{"compound": "Se_Si–H complex near the Si(001)/SiO2 interface", "system": "3.7 Å deep in Si, measured from interface 1", "method": "hybrid DFT (HSE06)", "remark": "one site in one model; shallow levels aren't counted", "stable charge across the gap of Si [e]": 1}
{"compound": "complex of one nitrogen vacancy and 2 hydrogen atoms near the interface of Si3N4 on Si(001)", "system": "2.1 Å deep in a-Si3N4, measured from interface 1", "method": "HISS", "remark": "one site in one model; a metastable level in HSE06; the same calculation in HSE06 missed its lab check", "transition level above valence band of Si (+1/0) [eV]": 0.70}
{"compound": "amorphous mixed oxide of indium, gallium and zinc in the atomic proportions 2:3:1", "system": "In atom (bonded to 5 O; 1.96 Å from the defect) at an O vacancy (charge +2; the missing O was bonded to 4 In; nearest metals In at 2.0 Å, In at 2.3 Å, In at 2.3 Å, In at 2.4 Å and Ga at 3.8 Å)", "method": "LAK on r2SCAN geometries", "remark": "such values missed their lab check, which had only other elements; a learned potential made the glass; includes a lasting rearrangement of the glass; the sign means little, as η is near 1", "quadrupole coupling C_Q of ¹¹⁵In [MHz]": -144}
{"compound": "A-lanthanum(III) oxide", "system": "germanium incorporated on the lanthanum sublattice next to a native oxygen interstitial (Ge_La–O_i), charge -1, C1 but nearly Cs symmetry, local vibrational mode: the highest of 5, mainly a stretch of Ge-O", "method": "DFT (r2SCAN)", "remark": "its lab check passed, but had no case like this; the structure may be metastable in r2SCAN; the structure changed as it relaxed", "isotope shift of the harmonic wavenumber (¹⁸O in place of ¹⁶O at the defect's O) [cm-1]": -36.0}
{"compound": "arsenic vacancy (V_As) close to the interface of gallium-terminated GaAs(001) with Al2O3", "system": "7.6 Å into the GaAs from interface 1, the upper cation-terminated (001) face of GaAs against Al2O3, at a site bonded to 4 Ga, Fermi level at the VBM of GaAs, against grey As", "method": "DFT (r2SCAN)", "remark": "one site in one model; not checked against measurements", "formation energy (charge +3) [eV]": 3.92, "formation energy (charge +2) [eV]": 3.70, "formation energy (charge +1) [eV]": 3.20, "formation energy (charge 0) [eV]": 3.66, "formation energy (charge -1) [eV]": 4.07}
{"compound": "amorphous indium gallium oxide with an atomic In:Ga ratio of 1:1", "system": "O atom (bonded to 4 In; 3.83 Å from the defect) at an O vacancy (charge 0; the missing O was bonded to 3 In and 1 Ga; nearest metals In at 1.7 Å, Ga at 1.8 Å, In at 2.2 Å, In at 2.6 Å and Ga at 3.0 Å)", "method": "DFT (r2SCAN)", "remark": "such values missed their lab check; a learned potential made the glass", "quadrupole coupling C_Q of ¹⁷O [MHz]": 2.50, "field-gradient asymmetry η": 0.51}
{"compound": "the reaction MoO2Br2* + Al* → MoO2Br* + AlBr* on Mo(110) precovered with 14.3 Al per nm²", "system": "1.12 nm² cell", "method": "RPBE//rev-vdW-DF2", "energy of the transition state less that on the clean surface, both relative to the gas [eV]": 1.04}
{"compound": "bare GaAs(111)A-(2×2)", "system": "reaction AsH3(g) → AsH2* + H* (dissociative adsorption; AsH2 goes to the Ga atom and H to the As atom) at two bonded surface atoms (bare Ga and bare As), surface cell area 1.66 nm²", "method": "HSE06-D3(BJ)//r2SCAN+rVV10", "remark": "r2SCAN+rVV10 missed its lab check on barriers", "activation barrier (from the adsorbed state) [eV]": 1.09, "transition-state energy (relative to the separated reactants) [eV]": 0.54, "reverse barrier [eV]": 1.17, "overall barrier (largest rise from any state to a later one) [eV]": 1.09}
{"compound": "amorphous indium zinc oxide with an atomic In:Zn ratio of 1:1", "system": "O atom (bonded to 1 In and 3 Zn; 3.84 Å from the defect) at an O vacancy holding one H (charge +1; as H on metal; the missing O was bonded to 1 In and 3 Zn; nearest metals In at 1.8 Å, Zn at 2.1 Å, Zn at 2.3 Å, Zn at 3.1 Å and Zn at 3.3 Å)", "method": "LAK on r2SCAN geometries", "remark": "such values missed their lab check; a learned potential made the glass; includes a lasting rearrangement of the glass", "quadrupole coupling C_Q of ¹⁷O [MHz]": 2.84}
{"compound": "hydroxylated α-cristobalite SiO2(101) (single silanols, 4.9 OH/nm²)", "system": "reaction O-WCl5* + H2O → O-WCl4(OH)* + HCl (co-reactant's ligand exchange; following O-H* + WCl6 → O-WCl5* + HCl; the grafted W is bonded to one O of the surface), 1.63 nm² surface cell", "method": "r2SCAN+rVV10", "remark": "this method missed its lab check on barriers", "activation barrier (from the adsorbed state) [eV]": 1.21, "transition-state energy (relative to the separated reactants) [eV]": 0.43, "reverse barrier (from the adsorbed products) [eV]": 0.96}
{"compound": "Mo3Al", "space_group": "Pm-3n", "system": "interstitial boron (B_i), most stable position, B coordination: 5 Mo + 2 Al, B precursor: B2H6, by-product: H2", "method": "PBEsol on rescaled r2SCAN geometries", "remark": "not checked against measurements", "solution energy (without zero-point energy) [eV]": 2.54, "solution energy (with zero-point energy from r2SCAN) [eV]": 2.22}
{"compound": "interfacial diffusion of Ga at the Rh(111)/α-quartz SiO2(0001) coincidence interface with O termination", "system": "coincidence-site match of 13:4 surface cells, θ = 13.9°, SiO2 strain -1.5%, -1.5%", "method": "RPBE", "remark": "the same calculation in r2SCAN missed its lab check; an idealized interface", "energy of the substitutional Ga above the most stable state of Ga there [eV]": 0.38, "energy of the pair of substitutional Ga and a vacancy on Rh sites above the most stable state of Ga there [eV]": 0.00, "energy of the Ga interstitial or interstitialcy above the most stable state of Ga there [eV]": 0.55}